Computed values

Formula	Space group	Functional	Remark	Result
AcI₂F	R3m, rhombohedral	r2SCAN shifted to the HSE06 gap with spin–orbit coupling	-	no(589 nm) 2.04; refractive index n in the crystallographic c direction at λ = 589 nm 2.10
Au₄Nb	I4/mmm, tetragonal	r2SCAN	-	ħω_p (intraband, unscreened) 6.19 eV; unscreened plasma energy (minimum over polarisation directions) 5.05 eV; lowest bulk plasmon energy 11.15 eV; localised surface plasmon Q factor (−ε1/ε2) for 633 nm light 0.65; solar absorptivity of the opaque material 33 %; visible light transmission (VLT) through a 10 nm film 31 %
PbBaBr₂F₂	P4mm, tetragonal	r2SCAN	-	volume 23.9 A^3/atom
Ti₆SiAs₂	P6̄2m, hexagonal	r2SCAN	-	optical absorption per unit volume of a small spherical particle in water between 400 and 700 nm 17 μm²/μm³; optical absorption per unit volume of a small spherical particle in water between 700 and 1350 nm 3.4 μm²/μm³
Rh₂SrP₄	I4/mmm, tetragonal	r2SCAN	metallic, and in good metals electrons carry most of the heat	B/G 2.28; P-wave velocity VP 6.06 km s⁻¹; vt 3.19 km s⁻¹; average sound speed v_avg 3.57 km s⁻¹; ΘD 402 K; minimum lattice thermal conductivity 0.99 W/(m K)
CuIr₃Hf₄	I4/mmm, tetragonal	r2SCAN	-	volume 17.4 A^3/atom
Ga₂Co₁₁Ba₆O₂₆	P3̄m1, trigonal	HSE06	-	largest unsigned sphere-projected magnetic moment among cobalt sites 2.93 Bohr magnetons; largest unsigned sphere-projected magnetic moment among oxygen sites 0.18 Bohr magnetons
UCuAsN	P4/nmm	r2SCAN	-	average interband ε₂ between 800 and 2500 nm 21
FeCaBaN₂	C2/m, monoclinic	r2SCAN	-	volume 19.7 A^3/atom
LaCa₃Sb₃	P2₁3, cubic	r2SCAN+rVV10 shifted to the HSE06 gap	-	absorption coefficient at 589 nm from direct transitions 34 per μm; theoretical maximum power conversion efficiency of a 0.5 μm thick solar cell from direct absorption 30.2 %
RuMn₃Cu₃CaO₁₂	R3̄, rhombohedral	r2SCAN+U	-	elastic shear modulus 104 GPa; elastic modulus (E) 267 GPa; transverse contraction ratio 0.28; mass per unit volume 5.90 g/cm^3; bulk modulus −V(∂P/∂V) 202 GPa; AU 0.02
Cs2Cu2F7	C2/m	r2SCAN	-	net spin moment 0.00 Bohr magnetons per atom
Zn₂SeO₃Cl₂	P2₁/c, monoclinic	r2SCAN+rVV10	-	average Zn Bader charge 1.32 e; average Se Bader charge 2.10 e; average Cl Bader charge -0.63 e; average O Bader charge -1.16 e
YCu4Ga	F-43m	r2SCAN	metallic, and in good metals electrons carry most of the heat	B/G 2.43; P-wave velocity VP 4.87 km s⁻¹; vt 2.51 km s⁻¹; average sound speed v_avg 2.81 km s⁻¹; ΘD 342 K; minimum lattice thermal conductivity 0.92 W/(m K)
Ta2V3Si	P63/mmc	r2SCAN	-	ρ × λ (worst axis) 14.9 ×10⁻¹⁶ Ω m²
Pr₂OSe₂	P2₁/c, monoclinic	r2SCAN	-	bulk elastic modulus 77 GPa